Calculated properties

compound & symmetry & system & theory & remark & result \\
\hline
rhombohedral Al$_{2}$Mo$_{5}$C$_{2}$N & R$\bar{3}$m, rhombohedral & 5 GPa & GGA-PBEsol & - & density of states N(E) averaged over approximately E$_{F}$ ± 0.2 eV 0.748 states/eV per atom \\
Ti2Co3Rh3 & R-3m & - & PET-OMat-S (machine-learned potential) & without LO-TO splitting & ω$_{max}$(Γ) 291 1/cm \\
monoclinic intermetallic Ir$_{6}$Cu$_{3}$AlIn$_{2}$ & C2/m, monoclinic & lattice fixed to that of Ag$_{6}$Cu$_{3}$AlIn$_{2}$ & HSE & - & density of states N(E) averaged over approximately E$_{F}$ ± 0.4 eV 0.793 states/eV per atom \\
Li2GaMnSe4 & P2/m & - & PET-OMat-S (machine-learned potential) & - & V/N 19.3 Å³ per atom \\
Al2Co5Ni & I4/mmm & - & LDA & - & magnetic moment 0.73 μ_B/atom \\
tetragonal intermetallic Zr$_{3}$Au$_{2}$In & P4/mmm, tetragonal & +2% [001] uniaxial strain, lateral dimensions fixed & LDA & doubtful & E(ε) − E(0) 4.752 meV/atom \\
trigonal ZrHf$_{3}$Se$_{7}$Te & P3m1, trigonal & - & r2SCAN+rVV10 & - & density of states N(E) averaged over approximately E$_{F}$ ± 0.4 eV 0.160 states/eV per atom \\
trigonal MnPdPtO$_{6}$ (manganese palladium platinum oxide) & P$\bar{3}$1c, trigonal & - & r2SCAN+rVV10 & - & conduction-band effective mass 1.07 m_e \\